Computed values

r2SCAN predicts that monoclinic Ni2PdAsTe (space group P21/m, No. 11) has a K_0 of 75 GPa.